α-cristobalite SiO2(101) with 4.9 single silanols per nm², etch step (*O)2Si(OH)2 + H2O(g) → (*O)Si(OH)3 + *OH (H2O breaking the Si-O back bond; once the site has reacted with 1 H2O), 1.63 nm² cell | r²SCAN+rVV10 (remark: not checked against measurements) | adsorption energy of the pre-reaction complex (negative if exothermic) -0.77 eV | ΔE (separated reactants → product) -0.23 eV | reaction energy at the most favourable site found (product relative to separated reactants) -0.37 eV
Si(100)-(2×1), with one H on each dimer atom, etch step (*Ge)(*Si)(*SiH)SiF + HF(g) → (*Ge)(*Si)SiF2 + *SiH2 (HF breaking the Si-Si dimer bond; Ge in place of one of the site's Si neighbours), 1.18 nm² cell | rev-vdW-DF2//r²SCAN+rVV10 (remark: not checked against measurements) | adsorption energy of the unreacted molecule (negative = exothermic) -0.34 eV | ΔE_rxn (separated reactants → product) -1.43 eV
β-Si3N4(0001) substrate with reactive-site densities of 6.0 NH2/nm² and 6.0 NH/nm², reaction N-InMe2* + NH3 → N-InMe(NH2)* + CH4 (co-reactant's ligand exchange; following N-H* + InMe3 → N-InMe2* + CH4; the grafted In is bonded to one N and two NH2 of the surface), 1.50 nm² cell | ωB97M-V//r²SCAN+rVV10 (remark: not checked against measurements) | precursor-state adsorption energy before reaction (negative = bound) -0.38 eV | net reaction energy including product desorption, from separated reactants to separated products -0.51 eV | overall reaction energy at the best site found, separated reactants to separated products -0.62 eV | energy change from separated reactants to products still adsorbed on the surface -0.69 eV | desorption energy of the gaseous product 0.18 eV
otherwise H-covered 4H-SiC(0001) with bilayer steps, reaction H(g) + CH3* → CH2* + H2(g) (abstraction by a radical) at a surface C atom at a step's edge, a neighbouring C bears H, 2.62 nm² cell | rev-vdW-DF2//r²SCAN+rVV10 (remark: not checked against measurements) | precursor-state adsorption energy before reaction (negative = bound) -0.07 eV | net reaction energy including product desorption, from separated reactants to separated products -0.57 eV | energy change from separated reactants to products still adsorbed on the surface -0.60 eV | desorption energy of the gaseous product 0.03 eV
fully strained Si0.5Ge0.5(001)-(2×1) on the Si lattice, Cl-covered, in-plane strain −2.0%, reaction H2(g) + Cl* → H* + HCl(g) (exchange with a surface group; the two bonds swap partners) at a surface Si atom, 2.36 nm² cell | rev-vdW-DF2//r²SCAN+rVV10 (remark: not checked against measurements; one random arrangement of the alloy) | precursor-state adsorption energy before reaction (negative = bound) -0.04 eV | net reaction energy including product desorption, from separated reactants to separated products 0.76 eV | energy change from separated reactants to products still adsorbed on the surface 0.58 eV | desorption energy of the gaseous product 0.18 eV
Ge(111) surface covered with adsorbed hydrogen, reaction SiH4(g) + H* → SiH3* + H2(g) (exchange with a surface group; the molecule's Si atom gives one of its own H atoms to the leaving group, and takes the surface's) at a surface Ge atom, 1.25 nm² cell | HSE06-D3(BJ)//r²SCAN+rVV10 (remark: not checked against measurements) | precursor-state adsorption energy before reaction (negative = bound) -0.23 eV | net reaction energy including product desorption, from separated reactants to separated products -0.41 eV | energy change from separated reactants to products still adsorbed on the surface -0.46 eV | desorption energy of the gaseous product 0.06 eV
amorphous Al2O3 with 7.2 F per nm², ligand transfer F* + SiCl2(CH3)2 → Cl* + SiFCl(CH3)2, which hands Cl to a top Al atom (originally bonded to 2 O and 2 F), 1.11 nm² cell | RPBE//r²SCAN+rVV10 (remark: not checked against measurements; one patch of a glass that a learned potential made; the surface is metastable, as it has a lower form) | adsorption energy of the unreacted molecule (negative = exothermic) -0.08 eV | reaction energy ΔE = E(separated products) − E(separated reactants) -0.12 eV | reaction energy with products still adsorbed, relative to the separated reactants 0.01 eV | product desorption energy -0.13 eV